Calculated properties

Crystal; Symmetry; Theory; Calculated bandgap [eV]
AsGaY2N4; Pm; SCAN; 0.7